DFT results

[PW6B95-D3(BJ)//ωB97X-D3(BJ)] the reactant complex of the gas-phase protolysis Al(CH3)3 + CH3SH → Al(CH3S)(CH3)2 + CH4, singlet (remark: not checked against measurements): ΔH(298 K) relative to separated reactants = -56.8 kJ mol⁻¹
[DD-RSH-CAM] normal spinel magnesium aluminum oxide, zirconium-for-magnesium substitution (ZrMg) (remark: a further charge may be stable): upper limit of the stable charge-state range = 2 e, lower limit of the stable charge states = 0.00 e
[rev-vdW-DF2] Ta(N(CH3)2)5(NH3) adsorbed on N-terminated ε-TaN(10-11) (remark: some starts fell apart, so it may be short-lived): net atoms-in-molecules (AIM) charge of the adsorbate = 0.02 e
[rev-vdW-DF2] solid C12H36ClN2SbSi4 (SMILES C[Si](C)(C)[N]([Sb]([Cl])[N]([Si](C)(C)C)[Si](C)(C)C)[Si](C)(C)C), molecular crystal, space group P21/c, 4 formula units per primitive cell: minimum intermolecular Sb–H distance = 3.18 Å
[r²SCAN] Ga dangling bond with two As and one O back-bond near the Al2O3/cation-terminated In0.5Ga0.5As(001) interface, 0.5 Å into the In0.5Ga0.5As from interface 1, the upper cation-terminated (001) face of In0.5Ga0.5As against Al2O3, total charge 0, reaction: Ga-H + HF → Ga-F + H2 (remark: one path at one site in one model; not checked against measurements): forward barrier height = 0.36 eV, barrier height for the reverse reaction = 0.96 eV, E_FS − E_IS = -0.59 eV
[ωB97X-D3(BJ)] reactant complex (RC) of the silylation AlF3(g) + Si2Cl6(g) → Al(SiCl3)F2(g) + SiCl3F(g), singlet: d(Al–F) for the bond broken by the reaction = 1.67 Å, MBO(Al–F) for the bond broken during the reaction = 0.96, interatomic distance for the Si–Si bond that undergoes cleavage = 2.33 Å, MBO(Si–Si), bond broken by the reaction = 0.89, Al-Si bond distance (bond that forms during the reaction) = 3.44 Å, Mayer bond order (MBO) of the Al–Si bond created during the reaction = 0.00
[GGA-PBEsol] polar orthorhombic (Pca21) ZrO2 with La on 6.25% of the cation sites and compensating vacancies on 1.56% of the O sites, (111) film at +2% biaxial strain, one quasi-random Zr30La2O63 cell, uniform polarization reversal through the tetragonal structure (remark: not checked against measurements; the tetragonal structure is distorted): energy barrier for polarization reversal = 30.7 meV per formula unit, end-point energy difference of the switching path (final minus initial) at fixed dopant arrangement = 28.5 meV per formula unit, spontaneous polarization P_s (half the switched charge along c) = 40.5 μC/cm2
[TASK on r²SCAN geometries] AlN (P63mc) with In on 2.78% of the Al sites (1.3×10²¹ cm⁻³), periodic array of neutral dopants, at the undoped r2SCAN lattice, no spin-orbit coupling (remark: not checked against measurements): ratio of free-carrier concentration in the host bands to dopant concentration = 0.00